Calculated properties

trigonal Al2YSi2 in P-3m1, No. 164 was studied in DFT (r2SCAN), where its heat of formation equals -0.41 eV/atom.
Zn3Ti on amorphous Al2O3 was studied in DFT (r2SCAN) (remark: a learned potential made the glass), where its Φm,vac (separated metal slab) equals 3.97 eV and its unrelaxed W_sep equals 1.16 J/m2.
As measured, the interface of AlAs with ZnSe has a valence band offset of 0.2 eV (in size, (001) face, Se-rich interface). the interface of zinc selenide with aluminum arsenide (substrate: Ge(110)) was studied in HSE06+SOC, where its valence band offset Ev(ZnSe) − Ev(AlAs) equals -0.527 eV, its calculated Eg(ZnSe) equals 2.32 eV and its calculated Eg(AlAs) equals 1.97 eV.
Within r²SCAN+rVV10 with HSE06 band edges, the indium nitride (11-20)/AlGaAs2(100) [zincblende (110)] heterojunction is found to have a valence band offset Ev(InN) − Ev(AlGaAs2) of -1.15 eV and a conduction band offset Ec(InN) − Ec(AlGaAs2) of -2.21 eV.